We ran PET-MAD-S 1.6 (machine-learned potential) on Cl3 P3 Pb2 Zr2 [P-6m2] and found that its formation energy per atom is -0.8 eV atom⁻¹.